Computed values

[r2SCAN+U] Rb2V3O8 in P4bm (remark: the magnetic order is undecided): max. atomic moment = 0.63 Bohr magnetons, magnetisation μ0M = 0.05 T, lowest energy among non-FM spin configurations, referenced to FM = 0.0 meV per magnetic atom
[r2SCAN meta-GGA] TaMn4Cu27 in R3m (remark: the magnetic order is undecided): max. atomic moment = 3.34 Bohr magnetons, magnetisation μ0M = 0.02 T, spin polarization ratio at the Fermi energy (absolute value) = 5 %, lowest energy among non-FM spin configurations, referenced to FM = -200 meV per magnetic atom